Computed values

Formula  Functional  DOS near EF (about ±0.4 eV) [states/eV per atom]
Rh  DFT-LDA  1.343